Simulation summary

Crystal; Symmetry; System; Theory; Remark; Result
AgBC4N4; P-43m; -; GGA-PBEsol; doubtful; hole mass (harmonic mean over directions) 3.955 m_e
orthorhombic Sc4CS3; Cmmm; -; r²SCAN; -; volume 17 Å³ per atom
monoclinic In2AgAu6Sb; Cm; neutral indium vacancy (V(In)) (10-fold site), 30-atom cell, from the pure elements; r²SCAN; -; formation energy 1.1 eV
NaAcPo2; R-3m; -; GGA-PBEsol; -; "lowest optical phonon at the zone centre (negative if imaginary) 65.11 cm⁻¹; mean electronic relative permittivity 8.189; long-wavelength refractive index (mean over directions) 2.862"
δ-Ni2Al3; P-3m1; substitutional platinum on the aluminum site (Pt(Al)) (6-fold site), 1 in 18; HSE; doubtful: it includes the strain energy of another functional's geometry; substitution energy 1.4 eV
hexagonal YSi2; P6/mmm; -; optB88-vdW; -; density of states within about 0.4 eV of the Fermi level 0.532 states/eV per atom
tetragonal Y2Mg3; P4/mmm; -; GGA-PBEsol; -; "elastic constant C33 63.38 GPa; elastic constant C44 41.74 GPa; Poisson's ratio (Hill average) 0.245; longitudinal speed of sound in a polycrystal 4.933 km/s; transverse speed of sound in a polycrystal 2.868 km/s; elastic Debye temperature 320.8 K"
trigonal In2ZnSe4; P3m1; sheet, 1 layer; HSE06+D3(BJ); doubtful: the run may have ended in a false, metastable or unconverged electronic or spin state; electron affinity 6.6 eV
trigonal MnNaCs2H6; P-3m1; -; GAM; -; largest spin moment on one atom 3.808 μB
tetragonal AlCuBr4; P-42c; substitutional zinc on the aluminum site (Zn(Al)), 1 in 4; GGA-PBEsol; -; largest spin moment on one atom 0.161 μB
orthorhombic PtPd2W; Fmmm; -; EAM (force field); -; energy of mixing from WPd3 and WPt3 in the I4/mmm structure -8.098 meV/atom
orthorhombic Au4Cs2AsP; Amm2; -; HSE; -; energy of mixing from CsAu2P and CsAu2As in the Cmcm structure 3.460 meV/atom
orthorhombic GaIrGe2; Cmcm; (110) facet, 7.1 Å film; r²SCAN; -; density of states within about 0.2 eV of the Fermi level 0.365 states/eV per atom
trigonal Zr2Hf3SSe9; P3m1; -; DD-r2SCANH; -; "computed widest gap near the Fermi level 1.127 eV; computed gap between filled and empty levels 1.127 eV"
trigonal HfRb2F6; P-3m1; (11-20) facet, 9.1 Å film; HSE; -; computed smallest direct gap 7.972 eV
orthorhombic Fe2Ti2Zr2As3; Amm2; -; PET-OMat-S (machine-learned potential); doubtful: it relaxed to a cell whose proportions differ from the given one's by over 8%; "shear modulus (Hill average) 73.87 GPa; Young's modulus (Hill average) 188.3 GPa; highest zone-centre vibration of the computed cell 314.8 cm⁻¹; energy of mixing from Ti4Fe2As3 and Zr4Fe2As3 in the Amm2 structure -33.73 meV/atom; Poisson's ratio (Hill average) 0.275; longitudinal speed of sound in a polycrystal 5.775 km/s"
rhombohedral Ir3Hf2Y2; R-3m; (10-11) facet, 7.8 Å film; HSE; -; computed band gap 0.0 eV
Mo2AsS2; P21/m; (110) surface, 11.2 Å film; HSE; doubtful: it includes the strain energy of another functional's geometry; surface energy 1.7 J/m²
tetragonal Cr2V3; I4/mmm; (001) facet, 21.8 Å film; BEEF-vdW; -; work function 4.1 eV
rhombohedral Al3Ga4Sb7; R3; neutral gallium vacancy (V(Ga)) (site 1 of 2), 28-atom cell, from the pure elements; SevenNet-l3i5 (machine-learned potential); -; formation energy 1.2 eV
tetragonal ZnNi2Co; I4/mmm; -; PBEsol+SOC; -; "density of states within about 0.2 eV of the Fermi level 1.223 states/eV per atom; largest spin moment on one atom 1.528 μB; largest orbital moment on one atom, in size 0.078 μB"
tetragonal Al2Pd5La; I4/mmm; (100) facet, 10.4 Å film; GGA-PBEsol; -; density of states within about 0.2 eV of the Fermi level 0.430 states/eV per atom
triclinic Sn2HgCdAg4S4Se4; P1; -; optPBE-vdW; -; volume 27 Å³ per atom
triclinic Cr2Ag2O7; P-1; substitutional magnesium on the silver site (Mg(Ag)) (5-fold site), 1 in 8; r²SCAN; doubtful; substitution energy -4.5 eV